| formula | space group | theory | volume [Å³/atom] |
|---|---|---|---|
| Nb33B6N14 | P321 | GGA-PBEsol | 13 |